MoI4 on Si-terminated Mo3Si(110) | r²SCAN+rVV10//rev-vdW-DF2 (remark: the same calculation in rev-vdW-DF2 missed its lab check on binding energies) | ΔG of adsorption at 200 °C and a pressure of 10 Pa, harmonic adsorbate model -2.29 eV | ΔG of adsorption at 300 °C and a pressure of 10 Pa, harmonic adsorbate model -1.98 eV | ΔG of adsorption at 400 °C and a pressure of 10 Pa, harmonic adsorbate model -1.68 eV
Al/Ir-terminated IrAl(110) with adsorbed Al(CH3)3 | optB88-vdW//rev-vdW-DF2 (remark: the same calculation in rev-vdW-DF2 missed its lab check on binding energies; a bond is so stretched that an adsorbate may be little more than its pieces; some starts fell apart, so it may be short-lived) | ΔG of adsorption at 200 °C and a pressure of 10 Pa, harmonic adsorbate model -0.42 eV | ΔG of adsorption at 300 °C and a pressure of 10 Pa, harmonic adsorbate model -0.16 eV | ΔG of adsorption at 400 °C and a pressure of 10 Pa, harmonic adsorbate model 0.10 eV
CH3CH2CH3 on Ni-terminated delta-Ni2Si(100) (axes b < a < c) | rev-vdW-DF2 (remark: this method missed its lab check on binding energies) | ΔG of adsorption at 200 °C and a pressure of 10 Pa, harmonic adsorbate model 0.60 eV | ΔG of adsorption at 300 °C and a pressure of 10 Pa, harmonic adsorbate model 0.83 eV | ΔG of adsorption at 400 °C and a pressure of 10 Pa, harmonic adsorbate model 1.06 eV
SiH3N(C(CH3)(NCH3))(CH3) adsorbed on Si-terminated CoSi2(111) | r²SCAN+rVV10//rev-vdW-DF2 (remark: the same calculation in rev-vdW-DF2 missed its lab check on binding energies) | ΔG of adsorption at 200 °C and a pressure of 10 Pa, harmonic adsorbate model 0.27 eV | ΔG of adsorption at 300 °C and a pressure of 10 Pa, harmonic adsorbate model 0.57 eV | ΔG of adsorption at 400 °C and a pressure of 10 Pa, harmonic adsorbate model 0.87 eV
H2 on Al-terminated RuAl(100) | optB88-vdW//rev-vdW-DF2 (remark: the same calculation in rev-vdW-DF2 missed its lab check on binding energies) | ΔG of adsorption at 200 °C and a pressure of 10 Pa, harmonic adsorbate model 0.65 eV | ΔG of adsorption at 300 °C and a pressure of 10 Pa, harmonic adsorbate model 0.78 eV | ΔG of adsorption at 400 °C and a pressure of 10 Pa, harmonic adsorbate model 0.91 eV
HCl adsorbed on Ni/Si-terminated NiSi(111) | optB88-vdW//rev-vdW-DF2 (remark: the same calculation in rev-vdW-DF2 missed its lab check on binding energies) | ΔG of adsorption at 200 °C and a pressure of 10 Pa, harmonic adsorbate model 0.66 eV | ΔG of adsorption at 300 °C and a pressure of 10 Pa, harmonic adsorbate model 0.86 eV | ΔG of adsorption at 400 °C and a pressure of 10 Pa, harmonic adsorbate model 1.05 eV
CH3CCH adsorbed on Mo(110) | rev-vdW-DF2 (remark: this method missed its lab check on binding energies) | ΔG of adsorption at 200 °C and a pressure of 10 Pa, harmonic adsorbate model -2.72 eV | ΔG of adsorption at 300 °C and a pressure of 10 Pa, harmonic adsorbate model -2.45 eV | ΔG of adsorption at 400 °C and a pressure of 10 Pa, harmonic adsorbate model -2.18 eV
CH4 adsorbed on Rh(111) | optB88-vdW//rev-vdW-DF2 (remark: the same calculation in rev-vdW-DF2 missed its lab check on binding energies) | ΔG of adsorption at 200 °C and a pressure of 10 Pa, harmonic adsorbate model 0.61 eV | ΔG of adsorption at 300 °C and a pressure of 10 Pa, harmonic adsorbate model 0.76 eV | ΔG of adsorption at 400 °C and a pressure of 10 Pa, harmonic adsorbate model 0.91 eV
RuF3 adsorbed on Ru(0001) | RPBE//rev-vdW-DF2 (remark: the same calculation in rev-vdW-DF2 missed its lab check on binding energies; some starts fell apart, so it may be short-lived) | ΔG of adsorption at 200 °C and a pressure of 10 Pa, harmonic adsorbate model -1.68 eV | ΔG of adsorption at 300 °C and a pressure of 10 Pa, harmonic adsorbate model -1.38 eV | ΔG of adsorption at 400 °C and a pressure of 10 Pa, harmonic adsorbate model -1.08 eV
CH3I/TiSi(210) adsorption system (Si-terminated surface, crystal axes chosen so that b < c < a) | r²SCAN+rVV10//rev-vdW-DF2 (remark: the same calculation in rev-vdW-DF2 missed its lab check on binding energies) | ΔG of adsorption at 200 °C and a pressure of 10 Pa, harmonic adsorbate model 0.17 eV | ΔG of adsorption at 300 °C and a pressure of 10 Pa, harmonic adsorbate model 0.39 eV | ΔG of adsorption at 400 °C and a pressure of 10 Pa, harmonic adsorbate model 0.61 eV
Al(iPr-amd)(CH3)2 adsorbed on Cu(111), iPr-amd: N,N'-diisopropylacetamidinate | rev-vdW-DF2 (remark: this method missed its lab check on binding energies) | ΔG of adsorption at 200 °C and a pressure of 10 Pa, harmonic adsorbate model 0.49 eV | ΔG of adsorption at 300 °C and a pressure of 10 Pa, harmonic adsorbate model 0.78 eV | ΔG of adsorption at 400 °C and a pressure of 10 Pa, harmonic adsorbate model 1.07 eV
cyclo[CH2CH2CH2CHCH] adsorbed on N-terminated ε-TaN(10-11) | rev-vdW-DF2 (remark: this method missed its lab check on binding energies) | ΔG of adsorption at 200 °C and a pressure of 10 Pa, harmonic adsorbate model -0.67 eV | ΔG of adsorption at 300 °C and a pressure of 10 Pa, harmonic adsorbate model -0.39 eV | ΔG of adsorption at 400 °C and a pressure of 10 Pa, harmonic adsorbate model -0.11 eV
NbF5 on Si-terminated NbSi2(10-12) | rev-vdW-DF2 (remark: this method missed its lab check on binding energies) | ΔG of adsorption at 200 °C and a pressure of 10 Pa, harmonic adsorbate model 0.64 eV | ΔG of adsorption at 300 °C and a pressure of 10 Pa, harmonic adsorbate model 0.92 eV | ΔG of adsorption at 400 °C and a pressure of 10 Pa, harmonic adsorbate model 1.18 eV
CH3CCH adsorbed on Si-terminated tetragonal MoSi2(112) | RPBE//rev-vdW-DF2 (remark: the same calculation in rev-vdW-DF2 missed its lab check on binding energies) | ΔG of adsorption at 200 °C and a pressure of 10 Pa, harmonic adsorbate model 0.11 eV | ΔG of adsorption at 300 °C and a pressure of 10 Pa, harmonic adsorbate model 0.38 eV | ΔG of adsorption at 400 °C and a pressure of 10 Pa, harmonic adsorbate model 0.66 eV
SiH3I on Si-terminated NiSi2(111) | rev-vdW-DF2 (remark: this method missed its lab check on binding energies) | ΔG of adsorption at 200 °C and a pressure of 10 Pa, harmonic adsorbate model 0.77 eV | ΔG of adsorption at 300 °C and a pressure of 10 Pa, harmonic adsorbate model 1.00 eV | ΔG of adsorption at 400 °C and a pressure of 10 Pa, harmonic adsorbate model 1.22 eV
CO2 adsorbed on Al-terminated γ-TiAl(110) | optB88-vdW//rev-vdW-DF2 (remark: the same calculation in rev-vdW-DF2 missed its lab check on binding energies) | ΔG of adsorption at 200 °C and a pressure of 10 Pa, harmonic adsorbate model -0.11 eV | ΔG of adsorption at 300 °C and a pressure of 10 Pa, harmonic adsorbate model 0.14 eV | ΔG of adsorption at 400 °C and a pressure of 10 Pa, harmonic adsorbate model 0.39 eV
CH3NH2 adsorbed on Si/Ti-terminated C54-TiSi2(131) (axes a < b < c) | RPBE//rev-vdW-DF2 (remark: the same calculation in rev-vdW-DF2 missed its lab check on binding energies) | ΔG of adsorption at 200 °C and a pressure of 10 Pa, harmonic adsorbate model 0.17 eV | ΔG of adsorption at 300 °C and a pressure of 10 Pa, harmonic adsorbate model 0.41 eV | ΔG of adsorption at 400 °C and a pressure of 10 Pa, harmonic adsorbate model 0.64 eV
HMe-amd adsorbed on Al/Sc-terminated Al3Sc(111), HMe-amd: N,N'-dimethylacetamidine | rev-vdW-DF2 (remark: this method missed its lab check on binding energies) | ΔG of adsorption at 200 °C and a pressure of 10 Pa, harmonic adsorbate model -0.21 eV | ΔG of adsorption at 300 °C and a pressure of 10 Pa, harmonic adsorbate model 0.10 eV | ΔG of adsorption at 400 °C and a pressure of 10 Pa, harmonic adsorbate model 0.41 eV
Al(C2H5)2(acetylacetonate) adsorbed on Al/Ni-terminated NiAl(110), acac: acetylacetonate | optB88-vdW//rev-vdW-DF2 (remark: the same calculation in rev-vdW-DF2 missed its lab check on binding energies) | ΔG of adsorption at 200 °C and a pressure of 10 Pa, harmonic adsorbate model 0.48 eV | ΔG of adsorption at 300 °C and a pressure of 10 Pa, harmonic adsorbate model 0.83 eV | ΔG of adsorption at 400 °C and a pressure of 10 Pa, harmonic adsorbate model 1.17 eV
AlH2Br on W(110) | optB88-vdW//rev-vdW-DF2 (remark: the same calculation in rev-vdW-DF2 missed its lab check on binding energies; some starts fell apart, so it may be short-lived) | ΔG of adsorption at 200 °C and a pressure of 10 Pa, harmonic adsorbate model -2.01 eV | ΔG of adsorption at 300 °C and a pressure of 10 Pa, harmonic adsorbate model -1.75 eV | ΔG of adsorption at 400 °C and a pressure of 10 Pa, harmonic adsorbate model -1.50 eV
HCHO adsorbed on Sc/Si-terminated ScSi(010) (axes c < a < b) | rev-vdW-DF2 (remark: this method missed its lab check on binding energies) | ΔG of adsorption at 200 °C and a pressure of 10 Pa, harmonic adsorbate model -0.92 eV | ΔG of adsorption at 300 °C and a pressure of 10 Pa, harmonic adsorbate model -0.67 eV | ΔG of adsorption at 400 °C and a pressure of 10 Pa, harmonic adsorbate model -0.42 eV
Ta(N(CH3)2)5(ads) on TaSi2(10-12) (Si termination) | rev-vdW-DF2 (remark: this method missed its lab check on binding energies) | ΔG of adsorption at 200 °C and a pressure of 10 Pa, harmonic adsorbate model 0.47 eV | ΔG of adsorption at 300 °C and a pressure of 10 Pa, harmonic adsorbate model 0.76 eV | ΔG of adsorption at 400 °C and a pressure of 10 Pa, harmonic adsorbate model 1.05 eV
SiH2I2 adsorbed on Si-terminated IrSi(011) (axes b < a < c) | rev-vdW-DF2 (remark: this method missed its lab check on binding energies; some starts fell apart, so it may be short-lived) | ΔG of adsorption at 200 °C and a pressure of 10 Pa, harmonic adsorbate model 0.52 eV | ΔG of adsorption at 300 °C and a pressure of 10 Pa, harmonic adsorbate model 0.77 eV | ΔG of adsorption at 400 °C and a pressure of 10 Pa, harmonic adsorbate model 1.02 eV
Si/Ti-terminated Ti5Si3(0001) with adsorbed C2H2 | optB88-vdW//rev-vdW-DF2 (remark: the same calculation in rev-vdW-DF2 missed its lab check on binding energies; the program warned about an electronic state) | ΔG of adsorption at 200 °C and a pressure of 10 Pa, harmonic adsorbate model -2.96 eV | ΔG of adsorption at 300 °C and a pressure of 10 Pa, harmonic adsorbate model -2.70 eV | ΔG of adsorption at 400 °C and a pressure of 10 Pa, harmonic adsorbate model -2.44 eV
IrO2 adsorbed on Ir(111) | rev-vdW-DF2 (remark: this method missed its lab check on binding energies) | ΔG of adsorption at 200 °C and a pressure of 10 Pa, harmonic adsorbate model -2.80 eV | ΔG of adsorption at 300 °C and a pressure of 10 Pa, harmonic adsorbate model -2.53 eV | ΔG of adsorption at 400 °C and a pressure of 10 Pa, harmonic adsorbate model -2.25 eV
Al(N(CH3)2)2(CH3) adsorbed on Al-terminated Al3Ta(110) | rev-vdW-DF2 (remark: this method missed its lab check on binding energies) | ΔG of adsorption at 200 °C and a pressure of 10 Pa, harmonic adsorbate model -1.22 eV | ΔG of adsorption at 300 °C and a pressure of 10 Pa, harmonic adsorbate model -0.88 eV | ΔG of adsorption at 400 °C and a pressure of 10 Pa, harmonic adsorbate model -0.55 eV
SiH3CH3 adsorbed on Si-terminated ZrSi2(021) (axes c < a < b) | rev-vdW-DF2 (remark: this method missed its lab check on binding energies) | ΔG of adsorption at 200 °C and a pressure of 10 Pa, harmonic adsorbate model 0.66 eV | ΔG of adsorption at 300 °C and a pressure of 10 Pa, harmonic adsorbate model 0.88 eV | ΔG of adsorption at 400 °C and a pressure of 10 Pa, harmonic adsorbate model 1.09 eV
N/Ti-terminated TiN(100) with adsorbed NHNH | RPBE//rev-vdW-DF2 (remark: the same calculation in rev-vdW-DF2 missed its lab check on binding energies) | ΔG of adsorption at 200 °C and a pressure of 10 Pa, harmonic adsorbate model -0.04 eV | ΔG of adsorption at 300 °C and a pressure of 10 Pa, harmonic adsorbate model 0.22 eV | ΔG of adsorption at 400 °C and a pressure of 10 Pa, harmonic adsorbate model 0.47 eV
Al/Rh-terminated RhAl(110) with adsorbed Al(CH3)ClF | r²SCAN+rVV10//rev-vdW-DF2 (remark: the same calculation in rev-vdW-DF2 missed its lab check on binding energies; some starts fell apart, so it may be short-lived) | ΔG of adsorption at 200 °C and a pressure of 10 Pa, harmonic adsorbate model -0.79 eV | ΔG of adsorption at 300 °C and a pressure of 10 Pa, harmonic adsorbate model -0.52 eV | ΔG of adsorption at 400 °C and a pressure of 10 Pa, harmonic adsorbate model -0.25 eV
Al(N(CH3)2)2Cl adsorbed on Al-terminated θ-CuAl2(001) | optB88-vdW//rev-vdW-DF2 (remark: the same calculation in rev-vdW-DF2 missed its lab check on binding energies) | ΔG of adsorption at 200 °C and a pressure of 10 Pa, harmonic adsorbate model -1.29 eV | ΔG of adsorption at 300 °C and a pressure of 10 Pa, harmonic adsorbate model -0.97 eV | ΔG of adsorption at 400 °C and a pressure of 10 Pa, harmonic adsorbate model -0.65 eV